First-principles data

Crystal & Symmetry & Method & Magnetic moment [μB per atom] \\
\hline
Li3 O10 V5 & P$\bar{1}$ & r2SCAN+U & 0.00 \\
CeCuAsH & P-3m1 & r2SCAN & 0.25 \\
Cu2HgI5 & P1 & r2SCAN+rVV10 & 0.00 \\
Cr1 In2 O6 V1 & R3 & r2SCAN+U & 0.50 \\